DFT results

When the transition state of the gas-phase protolysis IrCp(CO)2 + HCOOH → Ir(HCOO)(CO)2 + CpH (via the spin-singlet route) is calculated with ωB97X-D3(BJ), the unsigned imaginary frequency νi is 1532 1/cm and the total Hirshfeld charge of the reactant 1 fragment is 0.03 e. We ran DD-r2SCAN on the (F_{O} + V_{O}) complex in baddeleyite-type hafnium(IV) oxide (at O sites with 4 Hf neighbors (average 2.20 Å) and 3 Hf neighbors (average 2.08 Å), spin moment 1 μB in the +2 charge state and 0 μB in the +1 charge state, with the +2 charge state in a metastable structure) (remark: the pair isn't bound at some charges; such values missed their lab check) and found that its photoluminescence linewidth at 0 K for recombination of a conduction-band electron with the defect in charge state +2 is 0.49 eV. We ran HSE06 on r2SCAN geometries on an O atom (bonded to 1 Ga and 2 Zn; 3.41 Å from the defect) at interstitial H (charge -1; as H on metal; nearest metals Ga at 1.6 Å, Zn at 2.0 Å, Zn at 2.4 Å, Ga at 3.1 Å and Zn at 3.1 Å) in a-InGaZnO4 (cooling rate 3 K/ps) (remark: such values missed their lab check; a learned potential made the glass; usually not the lowest form at this charge) and found that its nuclear quadrupole coupling constant C_Q of ¹⁷O is -4.07 MHz. We ran scalar-relativistic LDA on an isolated pair of neutral Zr and Au atoms (lowest electronic state found, relative to the separate atoms) (remark: not checked against measurements) and found that its interaction energy at a separation of 1.4 Å is 37.83 eV, its interaction energy at a separation of 1.5 Å is 23.02 eV, its interaction energy at a separation of 1.6 Å is 13.43 eV, its interaction energy at a separation of 1.8 Å is 3.056 eV, its interaction energy at a separation of 2 Å is -1.438 eV and its interaction energy at a separation of 2.2 Å is -3.272 eV. When gaseous AsF4 (name: arsenic tetrafluoride) is calculated with ωB97M-V//ωB97X-D3(BJ), the F(2p) character of the hole left by vertical ionisation is 47 %, the As(4s) character of the hole left by vertical ionisation is 31 %, the As(4p) character of the hole left by vertical ionisation is 18 % and the rms radius of the orbital vacated by ionization without geometry relaxation is 1.6 Å. When Cr_{Ga} in gallium monoarsenide (total magnetization (μB): 2 for q = +1, 3 for q = 0) is calculated with r²SCAN (remark: may be a broken-symmetry spin state; such energies were too low in their lab check), the vertical optical emission energy, conduction band to defect, charge +1 before capture is 0.70 eV and the vertical photoionisation energy for hole release from charge state +1 is 0.26 eV. When gaseous TiEtCl2 (name: dichloro(ethyl)titanium) is calculated with ωB97X-D3(BJ), the Hirshfeld charge of the titanium atom is 0.44 e, the net Hirshfeld charge on the Et ligand is -0.01 e, the Hirshfeld atomic charge of each Cl is -0.21 e, the Hirshfeld Nα − Nβ for the Ti atom is 0.95, the Hirshfeld spin population of the C2H5 ligand is 0.04 and the spin population (Hirshfeld) of each chlorine atom is 0.00. We ran r²SCAN on an O atom (bonded to 2 In and 1 Ga; 2.63 Å from the defect) at an O vacancy (charge 0; the missing O was bonded to 1 In, 1 Ga and 1 Zn; nearest metals Ga at 1.5 Å, Zn at 1.6 Å, In at 2.1 Å, In at 3.2 Å and In at 3.4 Å) in amorphous multicomponent oxide with In, Ga and Zn cations in a mole ratio of 4:2:3 (remark: not checked against measurements; a learned potential made the glass; with the core hole its sign may differ) and found that its O 1s binding energy shift in the initial-state approximation, relative to the O mean in the pristine film is -0.04 eV and its defect-induced initial-state shift in the O 1s binding energy of the same atom is -0.11 eV. When the (C_{O} + Mg_{Ga}) complex in β-gallium sesquioxide in C2/m (lowest-energy configuration for each charge state) is calculated with DD-r2SCAN (remark: the pair may not be bound; the supercell may bias an open shell's anisotropy; not checked against measurements), the lowest eigenvalue of the elastic dipole tensor in charge state -2, with the Fermi level at the VBM (positive for lattice expansion) is 14.1 eV, the P2 (principal elastic dipole components ordered P1 ≤ P2 ≤ P3, positive = expansive), q = -2, EF = E_VBM is 16.3 eV and the P_max(q = -2, EF = E_VBM), largest eigenvalue of the elastic dipole tensor (positive = expansion) is 17.5 eV. We ran ωB97M-V/SMD//B3LYP-D4 with no outer waters on the aqueous [Ni(C3H4N2)(H2O)5]²⁺ ion (octahedral, triplet, ligand bound by 1 ring N, protonated at ring N; ligand, in any protonation state: pyrazole) and found that its Ni–N(ring) Wiberg bond index is 0.24, its Ni–Ow Wiberg bond index (min) is 0.15 and its max Wiberg BO for Ni–aqua bonds is 0.16. We ran ωB97X-D3(BJ) on the gas-phase ligand-exchange TS for MoF6 + AlCl3 → MoClF5 + AlCl2F (singlet channel, step 2 out of 2) and found that its distance between the Mo and F atoms whose bond is broken in the reaction is 3.06 Å, its Mayer bond order (MBO) of the Mo–F bond cleaved during the reaction is 0.08, its distance between the Al and Cl atoms whose bond is broken in the reaction is 2.38 Å, its Mayer bond order (MBO) of the Al–Cl bond cleaved during the reaction is 0.46, its Mo–Cl distance (bond formed in the reaction) is 2.42 Å and its MBO of the Mo–Cl bond that forms in the reaction is 0.82. When SiH2(NMe2)2 adsorbed on bare Ru(0001) (not dissociated, surface concentration 0.99E14 cm-2) is calculated with r2SCAN+rVV10 (remark: at best metastable, as a reacted form is lower in r2SCAN+rVV10), the surface preparation energy (distortion to the adsorption geometry) is 0.02 eV, the deformation energy of the adsorbate is 0.15 eV, the adsorbate-surface interaction energy E_int at the adsorbed geometry is -1.34 eV and the E_ads,nl (nonlocal dispersion part of the adsorption energy) is -0.68 eV.